formula  space group  case  theory  remark  result
GaN (gallium nitride)  -  V_N–S_N complex, charge 0, Cs symmetry, atom: the defect's S, with 4 Ga as neighbours  DFT-r2SCAN  the structure may be metastable in r2SCAN  ωE (stiffest axis, all other atoms clamped) 359 1/cm; Einstein wavenumber along the intermediate principal axis (all other atoms fixed) 353 1/cm; lowest principal Einstein frequency of the atom with the rest of the lattice held fixed 330 1/cm
Si2N2O  Cmc21  Al on Si's site next to C on N's site, charge 0, C1 symmetry, atom: the defect's C, with 2 Si and 1 Al as neighbours  DFT-r2SCAN  -  ωE (stiffest axis, all other atoms clamped) 882 1/cm; Einstein wavenumber along the intermediate principal axis (all other atoms fixed) 778 1/cm; lowest principal Einstein frequency of the atom with the rest of the lattice held fixed 444 1/cm
4H-silicon carbide  -  S_C–S_C complex, 4H polytype, charge +1, Cs symmetry, atom: the defect's S, with 4 Si as neighbours  PBEsol at r2SCAN's lattice  -  ωE (stiffest axis, all other atoms clamped) 410 1/cm
β-gallium oxide  C2/m, monoclinic  Zr_Ga–Be_Ga complex, charge 0, at a 4-fold site of Ga and a 6-fold site of Ga, C1 symmetry, atom: the defect's Be, with 4 O as neighbours  PBEsol at r2SCAN's lattice  -  ωE (stiffest axis, all other atoms clamped) 689 1/cm
C  Fd-3m  S on C's site next to S on C's site, charge 0, C2h but nearly D3d symmetry, atom: one of the defect's two S, with 1 S and 3 C as neighbours  DFT-r2SCAN  -  ωE (stiffest axis, all other atoms clamped) 1010 1/cm; Einstein wavenumber along the intermediate principal axis (all other atoms fixed) 494 1/cm; lowest principal Einstein frequency of the atom with the rest of the lattice held fixed 473 1/cm
AlN (aluminum nitride)  -  Ca_Al–C_N complex, charge +4, C1 symmetry, atom: the defect's C, with 1 N and 2 Al as neighbours  DFT-r2SCAN  -  ωE (stiffest axis, all other atoms clamped) 1656 1/cm; Einstein wavenumber along the intermediate principal axis (all other atoms fixed) 326 1/cm; lowest principal Einstein frequency of the atom with the rest of the lattice held fixed 312 1/cm
HfO2  Pca21  C on O's site next to Mg on Hf's site, charge +4, at a 4-fold site of O, C1 symmetry, atom: the defect's Mg, with 4 O, 1 C and 1 Hf as neighbours  DFT-r2SCAN  -  ωE (stiffest axis, all other atoms clamped) 511 1/cm; Einstein wavenumber along the intermediate principal axis (all other atoms fixed) 426 1/cm; lowest principal Einstein frequency of the atom with the rest of the lattice held fixed 191 1/cm
alpha-alumina  -  Cu_i–C_O complex, charge 0, C1 symmetry, atom: the defect's C, with 4 Al and 1 Cu as neighbours  DFT-r2SCAN  -  ωE (stiffest axis, all other atoms clamped) 890 1/cm; Einstein wavenumber along the intermediate principal axis (all other atoms fixed) 820 1/cm; lowest principal Einstein frequency of the atom with the rest of the lattice held fixed 676 1/cm